Computed values

Mn7(HPO4)4(PO4)2 (P-1) by r2SCAN+U -> electron m* at 5° relative to [110] 0.47 m_e, electron m* at 12° relative to [11̄0] 0.49 m_e, electron mass 8° off the ab-plane normal 0.52 m_e
(H₃O)HSO₄ (P2₁/c, No. 14) by r2SCAN+rVV10 -> electron mass 10° off the ab-plane normal 0.53 m_e, me* perpendicular to that axis 0.55 m_e
C₁₀H₂₈N₃₂O₈ (P1̄, No. 2) by r2SCAN+rVV10 -> electron m* (∥ a) 5.5 m_e, me* at 18° from c 46 m_e
Mn(SO₄)Cl (C2/c, No. 15) by r2SCAN+U -> electron m* at 2° relative to [101] 2.1 m_e
SrU₂S₆ (P3̄1m, No. 162) by r2SCAN+rVV10 -> electron eff. mass (ab plane) 16 m_e, me*[001] 16 m_e
Pu₃SeBr₇ (P3m1, No. 156) by r2SCAN+rVV10 -> electron eff. mass (ab plane) 33 m_e, me*[001] 33 m_e
C₆H₈N₂ (P2₁/c, No. 14) by r2SCAN+rVV10 -> electron m* (∥ b) 1.2 m_e, me* at 2° from the (100) plane normal 3.0 m_e, me* at 2° from c 3.9 m_e
NpHO (R-3m) by r²SCAN -> electron eff. mass (ab plane) 2.2 m_e, me*[001] 1.4 m_e